When Cd2Zn4S2Te3Se (C2) is calculated with PET-OMat-S (machine-learned potential), the energy of formation is -0.41 eV/atom.

When the point defect V_Pt^{0} (next to 4 Ge) in PtNbGe (P21/m, monoclinic) (36-atom cell) is calculated with DFT (r2SCAN), the mean outward shift of the defect site's first shell of neighbours is -0.252 Å and the largest shift of a host atom is 0.308 Å.

We ran PET-OMat-S (machine-learned potential) on a (100) slab of GaCsH4 (Pnma, orthorhombic) (4.9 Å film) (remark: doubtful: the cells may differ in a second way, such as a distortion that only some of them made, so their differences needn't come from the stated change) and found that its surface energy is 0.08 J/m2.

We ran DFT (r2SCAN) on a (110) slab of NaFr2AsBr6 (Fm-3m, cubic) (15.6 Å film) and found that its surface energy is 0.16 J/m2.

When the point defect Ru_Ir^{0} in IrRuMo3W3 (R3, rhombohedral) (32-atom cell, from the pure elements) is calculated with DFT (PBEsol), the defect formation energy is 0.53 eV.

We ran DFT (r2SCAN) on NbTa2Hf9O3 (P-3m1, trigonal) and found that its volume is 17.4 Å³/atom.

When a neutral Sc-on-Y antisite in YScNb2Ge2 (P4mm) (24-atom cell, from the pure elements) is calculated with PET-OMAD-S (machine-learned potential), the defect formation energy is 0.09 eV.

When FeRuZrSc (F-43m, cubic) is calculated with DFT (PBEsol), the bulk modulus is 167 GPa.